Calculated properties

At the PBEsol level, P substituting for Si at the coincidence NiSi2–TiN interface (Si-terminated NiSi2(111), Ti-terminated TiN(111)) (one solute atom per 0.88 nm², matched at 7:12 surface cells, rotated by 10.9°, TiN strained by -2.8% and -2.8%) (remark: not checked against measurements; an idealized interface, with no sites tried inside the TiN) shows an E_seg at the most stable segregation site, relative to a substitutional site in bulk NiSi2 (negative if bound) of -0.78 eV. At the r²SCAN level, Al_Si at the Σ3 (111)[1-10] STGB in fluorite-structured NiSi2 (substituting on the most compressed Si site, one solute atom per 0.88 nm²) (remark: not checked against measurements) shows an energy of the segregated solute minus that of the solute on a substitutional site in bulk NiSi2 of 0.57 eV.